Formula; Space group; Case; measured; Method; Result
rhombohedral perovskite lanthanum aluminate; -; calcium at the lanthanum position, 1-in-8 replacement; -; r²SCAN; "lattice constant a 5.354 angstrom; unit-cell parameter c 13.09 angstrom; mean dopant–neighbour distance over the 12 closest atoms 2.689 angstrom; lattice volume change on a per-atom basis -0.692 %"
triclinic SrUSe2O8; P-1; neutral oxygen vacancy defect (site 8 of 8), 24-atom simulation cell; -; DSH; computed HOMO-LUMO gap 3.608 eV
monoclinic LuVO4 (lutetium orthovanadate); C2/c; indium at the vanadium position, 1-in-4 replacement; undoped LuVO4 (I41/amd): band gap = 3.8 eV (single crystal); HSE06; "computed widest gap in the density of states around E_F 1.956 eV; computed HOMO-LUMO gap 1.956 eV; M_tot per cell 2 μ_B; maximum spin magnetic moment on a single atom 0.723 μ_B"
TaB; Cmcm; Ti substituting for Ta, 1 in 14; -; HSE06; substitutional energy -0.36 eV
HfGeO4; I41/amd; -; -; MS2; hole effective mass m_h* harmonically averaged over directions 2.385 m0
orthorhombic Ba2MgPd4In3; C222; lanthanum at the barium position, 1-in-6 replacement; -; HSE06; DOS within ~0.4 eV of E_F 0.462 states/eV per atom
monoclinic MnFe3CoPd2Ni; C2/m; -; -; PBEsol; "average distance d_avg from Fe to the 12 nearest atoms 2.584 angstrom; average distance d_avg from Mn to the 12 nearest atoms 2.584 angstrom"
orthorhombic Ba2CdSb2; Cmc2_1; -; -; LDA; CBM effective mass 0.11 m0